DFT results

crystal; symmetry; system; theory; remark; energy to exchange two nearby atoms [eV]
hexagonal YPt₄In₄ intermetallic; No. 194; one indium and one yttrium atom with their lattice sites swapped, charge: 0; r²SCAN; -; 1.33
hexagonal Fe₂(SeO₃)₃; No. 176; one oxygen and one selenium atom with their lattice sites swapped, charge: 0; r2SCAN+U; ends as another defect, in which an exchanged atom lies far from the site that it was given; 3.66
orthorhombic niobium vanadium silicide Nb₄V₂Si₅; No. 72; one niobium and one vanadium atom with their lattice sites swapped, charge: 0; r²SCAN; -; 0.39
orthorhombic ZnAs; -; one arsenic and one zinc atom with their lattice sites swapped, charge: 0; r²SCAN; -; 2.20
orthorhombic Ca₃Pt₂Ga₂ intermetallic; No. 57; one gallium and one platinum atom with their lattice sites swapped, charge: 0; r²SCAN; -; 0.77
LaZnSn; P63/mmc; Sn and Zn on each other's sites, charge: 0; r²SCAN; -; 1.16
cubic ordered GaSb₀.₇₅As₀.₂₅; No. 215; one arsenic and one antimony atom with their lattice sites swapped, charge: 0; r2SCAN+rVV10; -; -0.15
tetragonal potassium lithium selenide KLiSe; No. 129; one potassium and one lithium atom with their lattice sites swapped, charge: 0; r²SCAN; -; 1.98
wollastonite (CaSiO3); P-1; Ca and Si on each other's sites, charge: 0; r²SCAN; -; 4.75